| compound | case | theory | remark | core-level F 1s binding-energy shift (relative to F bonded to Sn in gaseous SnF4) [eV] |
|---|---|---|---|---|
| hydroxylated alpha-phase Al$_{2}$O$_{3}$ (0001) with 15.3 × 10¹⁴ bridging OH groups per cm² | F atom (bonded to Sn; one of 2 alike) of intact adsorbed SnF4, θ = 0.73 nm⁻² | HSE06 ΔSCF on r²SCAN+rVV10 geometries | not checked against measurements; at best metastable, as a reacted form is lower; a bond of the surface opens | -4.80 |